Calculated properties

Compound & Symmetry & Case & Functional & Cohesive energy per atom [eV atom⁻¹] & lab value \\
\hline
scheelite-type SrMoO₄ & I4₁/a & - & DFT (r2SCAN) & 5.90 & - \\
CaTa₂O₆ & Pnma & - & r²SCAN+rVV10 & 7.33 & - \\
A15 V₃Si & - & - & DFT (r2SCAN) & 5.18 & - \\
NaCl-type LaSe & - & - & r²SCAN+rVV10 & 5.74 & cohesive energy 1062 kJ/mol, or 5.503 eV per atom (extrapolated to 0 K from high temperature, Knudsen effusion mass spectrometry) \\
covellite CuS & P63/mmc & - & r²SCAN+rVV10 & 3.89 & cohesive energy 670.2 kJ/mol, or 3.473 eV per atom (298.15 K, atomisation enthalpy at 298 K) \\
tetragonal PbTiO₃ & - & - & DFT (r2SCAN) & 5.73 & - \\
CaC₂ & I4/mmm & geometry optimized with r2SCAN & AFQMC & 5.80 & - \\
Ba₃V₂O₈ & R-3m & - & DFT (r2SCAN) & 6.07 & - \\
cementite (Fe₃C) & - & - & r²SCAN+rVV10 & 5.48 & - \\
wurtzite CuH & - & - & r²SCAN+rVV10 & 3.12 & - \\
Ni₃Sn₄ & C2/m & - & r²SCAN+rVV10 & 4.30 & - \\
aragonite-type SrCO₃ & - & - & DFT (r2SCAN) & 6.03 & - \\
Tl₃VS₄ & I-43m & - & DFT (r2SCAN) & 3.58 & - \\
Na₂CdSnS₄ & C2 & - & r²SCAN+rVV10 & 3.36 & - \\
Na₆Si₃OS₈ & P2₁/c & - & DFT (r2SCAN) & 3.99 & - \\
SiI4 & Pa-3 & on the r2SCAN+rVV10 structure & diffusion Monte Carlo & 2.47 & cohesive energy 2.18 eV per atom (heats of formation) \\
C15 LaRu₂ & - & - & DFT (r2SCAN) & 5.60 & - \\
Td-WTe₂ & - & - & DFT (r2SCAN) & 4.29 & - \\
CaIrO3 & Cmcm & - & r²SCAN+rVV10 & 5.62 & - \\
wurtzite ZnS & P63mc & - & DFT (r2SCAN) & 3.18 & ZnS (phase not stated): cohesive energy 147 kcal/mol (four-coordinate structure) \\
half-Heusler HfPdSn & - & - & DFT (r2SCAN) & 5.35 & - \\
In₂BP₃O₁₂ & P6₃/m & - & r²SCAN+rVV10 & 5.49 & - \\
orthorhombic PdS₂ & - & structure relaxed with r2SCAN+rVV10 & RPA & 3.32 & - \\
CsCdAuS₂ & Cmme & - & r²SCAN+rVV10 & 3.29 & - \\